Crystal; Symmetry; Case; Theory; Remark; Result
Rh2SnAs; P21/c, monoclinic; -; r²SCAN+rVV10; -; formation energy -0.6 eV atom⁻¹
SrBeSi2S6; I4/mcm, tetragonal; -; r²SCAN+rVV10; -; bulk modulus B 38 GPa
Eu2HfN3; P-3m1, trigonal; -; r²SCAN; -; bulk modulus B 159 GPa
SrCaSiB2O7; Cmm2, orthorhombic; -; HSEsol; -; formation energy -3.0 eV atom⁻¹
FeCoSi2(1 0 0) surface; P21, monoclinic; -; RPBE; -; adsorption energy of atomic hydrogen at the GGA-RPBE level -0.15 eV
TlDy15O23(O2); P1; (11-1) surface; r²SCAN; may be polar; E_surf 1.1 J/m²
NbCuSi; P4/nmm, tetragonal; -; r²SCAN; -; formation energy -0.5 eV atom⁻¹
Y3BiO3; Pm-3n; -; HSE; -; calculated electronic band gap 1.3 eV
Mg3RuGa2; Immm, orthorhombic; -; r²SCAN; -; "elastic shear modulus 40 GPa; Young's modulus 102 GPa"
Hf26Nb2Mo4C19N13; Pmmm, orthorhombic; -; r²SCAN; -; "ρ_calc 12.31 g cm⁻³; ΔE vs. competing phases 35 meV per atom; E_coh 7.67 eV atom⁻¹; D(EF) 0.23 per eV per atom"
KNaTiO2(O2); C2/c, monoclinic; -; HSE; -; "calculated minimum direct band gap 4.65 eV; ρ_calc 3.05 g cm⁻³; ΔE vs. competing phases 106 meV per atom"
Ac2MgHfTe6(1 1 2) surface; P21/c, monoclinic; -; r²SCAN+rVV10; -; E_surf 0.6 J/m²
La2O; P4/mmm, tetragonal; -; r²SCAN; -; magnetic moment per atom 0.0 μB per atom
Ba2LaSbO6; C2/m, monoclinic; -; HSE; -; calculated electronic band gap 5.8 eV
half-Heusler MgCuSb(1 1 0) surface; -; -; r²SCAN; -; Ead (intact H2O, r2SCAN) -0.90 eV
Ca2AgReO6; P21/c, monoclinic; -; r²SCAN; -; bulk modulus B 98 GPa